Calculated properties

Within PBE+U, Gd₂Ga₃Ge₄ (#64) is found to have a maximum atom-resolved spin moment of 6.930 μB.